Calculations on η-Zr4Ru2N (pressure: 4 GPa) with PBEsol yield a cell parameter a of 12.18 Å, a ρ of 8.542 g/cm³, an average distance from each atom to its closest neighbor of 2.439 Å, a min. Ru–1NN distance of 2.662 Å, a largest Ru–ligand distance in the first coordination shell of 3.164 Å and a volume change of -1.986 %. Experiment gives Zr4Ru2N (eta (filled Ti2Ni type), Fd-3m) at ambient pressure a = 12.3 Å.